Calculated properties

With PET-OMat-S (machine-learned potential), we obtain for GaLi₃N₂ (space group Ia3̄) (-1% isotropic strain within the (110) plane) an energy relative to the unstrained cell of 1.441 meV/atom and a mean in-plane stress, positive in tension of -2.498 GPa.
With PBEsol, we obtain for ordered Sn₀.₈Ge₀.₂Te (space group I4/mmm) (+3% [001] uniaxial strain) an energy relative to the unstrained cell of 9.982 meV/atom and a uniaxial stress, positive in tension of 3.371 GPa.
With SevenNet-l3i5 (machine-learned potential), we obtain for Al₄SiC₄ (space group P6₃mc) (-1% [0001] uniaxial strain) an energy relative to the unstrained cell of 1.087 meV/atom and a uniaxial stress, positive in tension of -3.044 GPa.
With CHGNet 0.3.0+D3(BJ) (machine-learned potential), we obtain for hexagonal GaS (+1.5% strain along the [112̄0] axis, no transverse cell relaxation) an energy relative to the unstrained cell of 1.465 meV/atom and a uniaxial stress, positive in tension of 1.322 GPa.
Calculations on La2PdCuO6 (space group R-3) (+1% biaxial strain in the (0001) plane) with MACE-MPA-0 (machine-learned potential) yield an energy relative to the unstrained cell of 1.881 meV/atom and a mean in-plane stress, positive in tension of 2.393 GPa.
With PBEsol, we obtain for rhombohedral AlBiO₃ (space group R3c) (-1.2% [112̄0] uniaxial strain) an energy relative to the unstrained cell of 1.239 meV/atom and a uniaxial stress, positive in tension of -2.793 GPa.
Calculations on Co2PtNi (space group Amm2) (-4.5% biaxial strain in the (100) plane, other dimensions held) with SevenNet-l3i5 (machine-learned potential) yield an energy relative to the unstrained cell of 90.94 meV/atom and a mean in-plane stress, positive in tension of -30.45 GPa.
Calculations on AlPtLaO₆ (space group P312) (-3% isotropic strain within the (101̄0) plane) with MACE-MPA-0 (machine-learned potential) yield an energy relative to the unstrained cell of 13.42 meV/atom and a mean in-plane stress, positive in tension of -5.401 GPa.
Calculations on IrRuO₄ (space group Cmmm) (+3% [010] uniaxial strain) with PET-OMat-S (machine-learned potential) yield an energy relative to the unstrained cell of 11.29 meV/atom and a uniaxial stress, positive in tension of 10.88 GPa.
Calculations on Cu4Cd2Ge2SeSTe6 (space group Cm) (-1.5% biaxial strain in the (001) plane) with PBEsol yield an energy relative to the unstrained cell of 3.760 meV/atom and a mean in-plane stress, positive in tension of -1.468 GPa.
Calculations on ZrTi2PdNi3P4 (space group Pm) (-1.5% biaxial strain in the (001) plane) with CHGNet 0.3.0 (machine-learned potential) yield an energy relative to the unstrained cell of 2.476 meV/atom and a mean in-plane stress, positive in tension of -1.808 GPa.
With PET-MAD-S 1.6 (machine-learned potential), we obtain for SnBa₆O₈ (space group Fm3̄m) (+1.5% isotropic strain within the (001) plane) an energy relative to the unstrained cell of 4.173 meV/atom and a mean in-plane stress, positive in tension of 2.079 GPa.
With PET-MAD-S 1.6 (machine-learned potential), we obtain for a 2D form of Sn₃S₄Se₂ (in-plane strain: +1.5%, biaxial) an energy relative to the unstrained cell of 5.138 meV/atom and a mean in-plane stress, positive in tension of 1.327 N/m.
Calculations on C₂₀H₁₆Br₂ (space group P1̄) (+1.5% isotropic strain within the (001) plane) with r2SCAN+D3(BJ) yield an energy relative to the unstrained cell of 0.201 meV/atom and a mean in-plane stress, positive in tension of 0.246 GPa.
With r2SCAN+rVV10, we obtain for Sn₂As₂Te₅ (space group P3̄m1) (-1% isotropic strain within the (0001) plane) an energy relative to the unstrained cell of 1.543 meV/atom and a mean in-plane stress, positive in tension of -0.827 GPa.
With r2SCAN, we obtain for rock-salt BaO (space group Fm3̄m) ([001]–[110] shear strain: +3%) an energy relative to the unstrained cell of 2.073 meV/atom and a shear stress of 1.035 GPa.
With PET-OMAD-S (machine-learned potential), we obtain for GaZr₅HfSb₂ (space group Amm2) (-1% isotropic strain within the (001) plane) an energy relative to the unstrained cell of 2.185 meV/atom and a mean in-plane stress, positive in tension of -1.697 GPa.
Calculations on Sr₄Ba₂N₃H₃ (space group C2/m) ((010) in-plane biaxial strain of +1.5%, no out-of-plane cell relaxation) with r2SCAN+rVV10 yield an energy relative to the unstrained cell of 2.549 meV/atom and a mean in-plane stress, positive in tension of 1.299 GPa.
With CHGNet 0.3.0 (machine-learned potential), we obtain for Pt₂CoSc₃ (space group P4/mmm) ((001) in-plane biaxial strain of +1.5%, no out-of-plane cell relaxation) an energy relative to the unstrained cell of 6.285 meV/atom and a mean in-plane stress, positive in tension of 3.779 GPa.
With r2SCAN, we obtain for Zr₃Ba₄S₁₀ (space group I4/mmm) (-3% [110] uniaxial strain) an energy relative to the unstrained cell of 6.886 meV/atom and a uniaxial stress, positive in tension of -2.796 GPa.
Calculations on cinnabar (HgS) ((112̄0) in-plane biaxial strain of +1.5%, no out-of-plane cell relaxation) with SevenNet-0+D3(BJ) (machine-learned potential) yield an energy relative to the unstrained cell of 2.182 meV/atom and a mean in-plane stress, positive in tension of 0.932 GPa.
Calculations on InCs₂Cl₅ (space group P4/mmm) (+1% strain along the [100] axis, no transverse cell relaxation) with PBEsol yield an energy relative to the unstrained cell of 0.208 meV/atom and a uniaxial stress, positive in tension of 0.188 GPa.
Calculations on ordered Cd₀.₅Hg₀.₅S₀.₇₅Se₀.₂₅ (space group Pm) (-0.75% isotropic strain within the (010) plane) with PET-MAD-S 1.6 (machine-learned potential) yield an energy relative to the unstrained cell of 0.677 meV/atom and a mean in-plane stress, positive in tension of -0.542 GPa.
Calculations on Co₄IrTa (space group F4̄3m) (-1.5% isotropic strain within the (001) plane) with MACE-MPA-0 (machine-learned potential) yield an energy relative to the unstrained cell of 7.384 meV/atom and a mean in-plane stress, positive in tension of -6.460 GPa.